Calculated properties

Calculations on Zn_Ga (next to 1 N) in Al6Ga2N7P (space group P3m1) (doped with 25% zinc) with DFT-LDA yield a D(E) averaged from about 0.4 eV below to about 0.4 eV above EF of 0.057 states/eV per atom.
With TM, we obtain for Ti2NbSb (titanium niobium antimonide) (space group P4/mmm) a D(E) averaged from about 0.2 eV below to about 0.2 eV above EF of 0.799 states/eV per atom and a mean Fermi speed of 3.118 10⁵ m/s.
Calculations on a (100)-oriented surface of Cs3TaO4 (cesium tantalum oxide) (space group I-42m) (12.2 Å thick film) with HSE06 hybrid DFT yield a ⟨dNN⟩ of 2.266 Å, an extent of the slab's atomic coordinates along the surface normal of 10.29 Å and a shortest interatomic contact of 1.849 Å.
Calculations on a (001)-oriented surface of Zr2Ti2N3 (zirconium titanium nitride) (space group C2/m) (10.2 Å thick film) with r2SCAN+SOC yield a work function Φ of 3.56 eV.
With HSEsol, we obtain for a (11-20)-oriented surface of Ti3MoC4 (titanium molybdenum carbide) (space group R-3m) (6.1 Å thick film) (remark: doubtful: it includes the strain energy of another functional's geometry) a surface energy of 3.75 J/m2.
Calculations on Mo6PtNi intermetallic (space group P4/mmm) with r2SCAN meta-GGA yield an a-axis lattice constant of 3.916 Å and a c-axis lattice parameter of 7.741 Å.
Calculations on Sr2PtCd3Ga4 intermetallic (space group P-4m2) with r2SCAN+SOC yield a D(E) averaged from about 0.4 eV below to about 0.4 eV above EF of 0.400 states/eV per atom.
With r2SCAN meta-GGA, we obtain for a (001)-oriented surface of BaCuGa2 intermetallic (space group Cmcm) (14.2 Å thick film) a ⟨dNN⟩ of 2.673 Å, an extent of the slab's atomic coordinates along the surface normal of 12.53 Å and a shortest interatomic contact of 2.378 Å.
With GGA-PBEsol, we obtain for neutral V_O (site 1 of 2) in NiCr2TiO6 (nickel chromium titanium oxide) (space group R3) (40-site supercell, all Δμ = 0 relative to the elemental phases) a formation energy E_f of 4.95 eV.
Calculations on a (010)-oriented surface of BaS3 (barium trisulfide) (space group Aea2) (8.6 Å thick film) with GGA-PBEsol yield a surface energy of 0.25 J/m2.
With BLYP, we obtain for Bi_Sr in AlSr2BaO4F (space group I4/mcm) (1 in every 8 substituted) a net spin magnetic moment per cell of 1 μ_B and a largest local spin magnetic moment μ_spin of 0.545 μ_B.
Calculations on the AlGa5N3Sb3 (010) surface (space group Cm) (5.6 Å thick film) with HSE06 hybrid DFT yield an ionization potential of 5.33 eV.
Calculations on a (010)-oriented surface of MnRhP (manganese rhodium phosphide) (space group Pnma) (7.2 Å thick film) with PBEsol+DMFT yield a largest local d moment surviving at long times in the paramagnet of 3.488 μ_B and an instantaneous d-shell moment (maximum over sites) of 3.642 μ_B.
Calculations on neutral Sn_I in SnCs2Cl2I2 (space group I4/mmm) (35-atom simulation cell) with HSE06 hybrid DFT yield a calculated largest energy gap near the Fermi level of 1.375 eV, a calculated occupied-unoccupied gap of 1.375 eV, a net spin magnetic moment per cell of 3 μ_B and a largest local spin magnetic moment μ_spin of 0.911 μ_B. In experiments on undoped SnCs2Cl2I2 (I4/mmm), the optical gap is 2.62 eV (powder, diffuse reflectance).
Calculations on neutral V_Sb in filled skutterudite Os4BaSb12 (34-site supercell, all Δμ = 0 relative to the elemental phases) with r2SCAN+SOC (remark: doubtful: it includes the strain energy of another functional's geometry) yield a formation energy E_f of 2.78 eV.
Calculations on the (010) surface of Sr2Pt2In (space group C2/c) (8.9 Å film) with GAM yield a D(E) averaged from about 0.2 eV below to about 0.2 eV above EF of 0.525 states/eV per atom.
With HSE06 hybrid DFT, we obtain for the In2TeSe (11-20) surface (space group R-3m) (8.5 Å thick film) (remark: doubtful) a work function Φ of 4.31 eV.
Calculations on Si_Al in Nb6PtAl intermetallic (space group Pm-3) (1 in every 4 substituted) with PET-MAD-S 1.6 (machine-learned potential) yield a ΔE_sub of -0.66 eV.
Calculations on Ag_Pt (site 2 of 3) in Ca2Pt4ZnSi3 (calcium platinum zinc silicide) (space group P-4m2) (1 in every 16 substituted) with HSE06 hybrid DFT yield a D(E) averaged from about 0.4 eV below to about 0.4 eV above EF of 0.401 states/eV per atom.
Calculations on Zn_In in In2Ag2Se3Te (space group C2) (1 in every 8 substituted) with HSE06 hybrid DFT yield a calculated largest energy gap near the Fermi level of 0.962 eV and a calculated occupied-unoccupied gap of 0.000 eV.
Calculations on Ge3Se5O (space group P1) with GGA-PBEsol yield a V/N of 24.4 Å^3/atom.
Calculations on BeTlBr3 (space group C2/m) with PET-MAD-S 1.6 (machine-learned potential) yield a bulk modulus of 12 GPa.
With GGA-PBEsol, we obtain for the (010) surface of GaAlS3 (space group Pnma) (5.3 Å film) an E_vac − E_CBM of 4.16 eV.
With r2SCAN meta-GGA, we obtain for the Ti2Sr2As2OF2 (100) surface (space group I4/mmm) (6.0 Å thick film) a D(E) averaged from about 0.2 eV below to about 0.2 eV above EF of 0.547 states/eV per atom.